compound; space group; method; bulk elastic modulus [GPa]
Ca2Si3O8; P21/c; DFT-r2SCAN; 56
Ba3Sr9Bi4Br12; Pmmm; DFT-r2SCAN; 26
B2 HfRu; Pm-3m; DFT-r2SCAN; 209
Ba-Pd compound BaPd; P6_3/mmc; DFT-r2SCAN; 41
Zr-Ga compound Zr3Ga; Pm-3n; DFT-r2SCAN; 105
ScZr2TlC2S2; R-3m; DFT-r2SCAN; 105
HgSn6As2 (mercury tin arsenide); Fd-3m; DFT-r2SCAN; 37
Sr2BiRuO6 (strontium bismuth ruthenium oxide); C2/m; DFT-r2SCAN; 137
CuNi15Th16N32 (copper nickel thorium nitride); I4/m; DFT-r2SCAN; 187
Na-Pd-Sn compound NaPdSn; Pnma; DFT-r2SCAN; 60
Ca4Al2As2Se3; R-3m; DFT-r2SCAN; 57
ordered Ge0.25Si0.75C; I-42m; r2SCAN+rVV10; 220
Pb4SF6; R-3m; r2SCAN+rVV10; 75
Co-Ir compound CoIr2; R-3m; DFT-r2SCAN; 313
Rb6AlSb3 (rubidium aluminum antimonide); P2_1/m; r2SCAN+rVV10; 16
Sc2Zr2C3Cl2; P-3m1; r2SCAN+rVV10; 79